slab model of the orthorhombic Pca21 ZrO2 (010) surface (free-standing, 6 cation layers), top and bottom surfaces each with 1 adsorbed HF per 27 Å² cell, polar direction c
functional: r²SCAN+rVV10
remark: not checked against measurements
longitudinal surface stress along the 5.08 Å edge of the surface cell (negative if compressive): -2.54 N/m
surface stress τ transverse to the 5.08 Å unit-cell edge (τ > 0 tensile): 0.64 N/m
absolute shear surface stress along the 5.08 Å lattice vector: 0.01 N/m

SiH3 adsorbed on Ni-terminated δ-Ni2Si(100) (axes b < a < c) precovered with 1.9 (EtCp) per nm², 1.57 nm² cell
functional: rev-vdW-DF2
remark: this method missed its lab check on clean surfaces
E_f (vs. SiH4(g), H2(g)): -1.03 eV

aqueous cleavage of the In-O bond of [In(OH)3-OSi(OH)3]⁻ (a cluster model of a silicate of In) by F⁻, extra explicit waters: 3, etchant: 1 M, path: new group binds to the metal first
functional: ωB97M-V/C-PCM//B3LYP-D4
remark: this method missed its lab check; continuum solvation is poor at so high a charge; includes the metal's uptake of water; the metal may hold too few waters; forms with a further bridge, which can be much lower, were left out
ΔGRC relative to isolated reactants (T = 25 °C): 4.9 kJ mol⁻¹
first transition-state free energy referenced to the reactants at infinite separation (indium–fluorine bond formation, 25 °C): 17.6 kJ mol⁻¹
Gibbs energy change at 25 °C from the separated reactants to the first intermediate (bond uncleaved, metal bearing a new group other than water): -5.7 kJ mol⁻¹
ΔG‡ of TS2 (2 H transfers) measured from the separated reactants at 25 °C: 23.3 kJ mol⁻¹
Gibbs free energy change at 25 °C from the separated reactants to the second intermediate, with the bond intact and a new non-water ligand on the metal center: 15.0 kJ mol⁻¹
G_rel of the 3rd TS (In-O bond-breaking step, T = 25 °C, zero at isolated reactants): 20.6 kJ mol⁻¹

gaseous B(SiMe3)Cl2, name: dichloro(trimethylsilyl)borane
functional: binary-encounter-Bethe (BEB) theory on Hartree-Fock orbitals with an ωB97M-V threshold
remark: not checked against measurements
peak electron-impact TICS: 19.5 Å²
electron energy at the ionization cross section maximum: 71 eV

antipolar orthorhombic (Pbca) ZrO2 with Lu on 3.12% of the cation sites and Ta on 3.12% of the cation sites, stress-free, one quasi-random Zr30LuTaO64 cell
functional: HSE06 on r²SCAN+rVV10 geometries
remark: not checked against measurements
energy relative to the polar o-phase (Pca2_1): -7.8 meV per formula unit

gas-phase dissociation B(CH2SiMe3)Cl2⁻ → BCl2⁻ + CH2SiMe3
functional: ωB97M-V//ωB97X-D3(BJ)
remark: not checked against measurements; the ion is at best metastable
0 K dissociation energy: 3.23 eV

interstitial O at the asymmetric 52.2° grain boundary (3 -4 0)/(2 -11 10) (Σ75) in bcc W, site ranked 61 of 117 from the most stable by a learned potential, 0.66 solute atoms per nm²
functional: r2SCAN meta-GGA
minimum O–W separation: 2.06 Å
Bader partial charge on the O solute: -1.29 e
Voronoi volume of the O solute: 11.6 Å³

the gas-phase dissociative electron attachment e⁻ + Sn(nBu)Cl3 → SnCl3⁻ + nBu
functional: ωB97M-V//ωB97X-D3(BJ)
remark: not checked against measurements
reaction threshold energy from thermochemistry at 0 K: -1.22 eV

gas-phase reaction ZrCl3(NC4H8) → ZrCl3 + NC4H8, NC4H8: pyrrolidino
functional: ωB97M(2)//PBE0-D3(BJ)
remark: not checked against measurements
enthalpy of bond dissociation at 298 K: 377.0 kJ mol⁻¹

amorphous Si36O75H6 cell representing SiO2 with one OH per six silicon atoms, one Ne atom, single-cell bottleneck in a ring containing 7 silicon and 7 oxygen atoms, center-to-nearest-atom distance 2.15 Å in the pristine glass, closest approach 2.52 Å between Ne and O
functional: r²SCAN on r²SCAN+rVV10 geometries
remark: not checked against measurements; the glass is a bond-switching model
permeation barrier (highest point on the lowest-barrier path through the glass, relative to the free gas): 0.31 eV
overall diffusion barrier along the optimal minimum-energy path (MEP) through the glass, referenced to the lowest-energy site: 0.37 eV

shorted ZrO2-based FeCAP (Pca21 phase, (111) orientation) with Pt(111) electrodes, MFM stack with abrupt interfaces, single-domain FE of 6 cation layers, FCC platinum strained to the FE lattice, P counted from nonpolar cubic fluorite
functional: PBEsol on r²SCAN+rVV10 geometries
remark: not checked against measurements
out-of-plane E-field in the film (negative if depolarizing): -0.5 MV/cm

GaN (gallium mononitride) (space group P6_3mc), 1/3[1-100](0001) slip, glide set, p = 10×10²⁰ cm⁻³
functional: HSE06 on r²SCAN geometries
remark: not checked against measurements
unstable stacking energy, atoms relaxed only perpendicular to the fault plane: 1734 mJ/m²
generalized stacking fault energy (GSFE) at the end of the slip path, relaxed only normal to the fault plane: 70.5 mJ/m²